DFT results

Crystal, Symmetry, System, Functional, Remark, Work function Φ [eV], measured
HfZrAuAg, "P4mm, #99", "(110) surface plane, film thickness 9.8 Å", SCAN+rVV10, -, 4.40, -
MgLa3Al2, "P4/mmm, #123", "(110) surface plane, film thickness 10.6 Å", HSE06, -, 2.88, -
hexagonal close-packed Ba, -, "(10-10) surface plane, film thickness 11.3 Å", HSE03, -, 2.40, "Ba (Im-3m): work function = 2.5 eV (approximate value, photoelectric)"
SrTiIr, "P4/nmm, #129", "(100) surface plane, film thickness 10.7 Å", GGA-PBEsol, -, 3.18, -
MoRu2Al, -, "slab cut parallel to the (110) plane, ~8 Å thick, outermost Ru replaced by Pt", r²SCAN, -, 4.76, -
CaIrGa3, "I4mm, #107", "(100) surface plane, film thickness 8.4 Å", r2SCAN+SOC, -, 3.60, -
MgZrSb, -, "slab cut parallel to the (100) plane, ~11 Å thick, indexed on the ordered crystal's axes, outermost Mg replaced by In", GGA-PBEsol, -, 4.01, -
Fr2Pd3Te4, "Fmmm, #69", "(110) surface plane, film thickness 8.9 Å", HSE06, -, 3.40, -
Ta3Mo, "Immm, #71", "(010) surface plane, film thickness 6.9 Å", r²SCAN, -, 4.83, -
ScZrGe, "P4/nmm, #129", "(001) surface plane, film thickness 22.5 Å", GGA-PBEsol, -, 3.14, -
LaCu3Ge2, P63/mmc, "(10-10) surface, 3.5 Å film", LDA, doubtful, 4.11, -
SrMg2Pt, "Cmcm, #63", "(001) surface plane, film thickness 4.1 Å", vdW-DF-C09, doubtful, 2.61, -
ordered W0.25Mo0.75C, "Pmn21, #31", "(100) surface plane, film thickness 5.8 Å", HSE06, -, 4.35, -
SrNbIr, P4/nmm, "(100) surface, 6.8 Å film", GGA-PBEsol, -, 3.35, -
RhAsS, "Pmn21, #31", "(010) surface plane, film thickness 9.4 Å", HSE06, doubtful, 4.68, -
SrZnGa2, "Cmcm, #63", "(001) surface plane, film thickness 6.7 Å", rev-vdW-DF2, -, 2.67, -
La3NTeSe, "P21/m, #11", "(010) surface plane, film thickness 8.4 Å", optB88-vdW, -, 3.05, -
Ca3PdGa3Ge2, "P-62m, #189", "(10-10) surface plane, film thickness 6.0 Å", WC, -, 3.34, -
YRhGe, Pnma, "(110) surface, 5.4 Å film", HISS, doubtful, 3.43, -
Co3Zn2Ge2, -, "slab cut parallel to the (0001) plane, ~13 Å thick, indexed on the ordered crystal's axes, outermost Zn replaced by Hg", GGA-PBEsol, -, 4.52, -
Ti2Pt3, "Cmcm, #63", "(010) surface plane, film thickness 9.5 Å", GGA-PBEsol, -, 4.67, -
Ba2NiCu, "R3m, #160", "(11-20) surface plane, film thickness 6.4 Å", HSE06, -, 2.46, -
Ti2VSn, -, "(110) film, about 12 Å thick (on the ordered crystal's own axes), with Si for the outermost Sn", r²SCAN, "doubtful: the cells may be in different spin or electronic states, so their differences needn't come from the stated change", 4.19, -
Ti6Bi2P, "P-62m, #189", "(10-10) surface plane, film thickness 6.3 Å", r2SCAN+D3(BJ), -, 3.91, -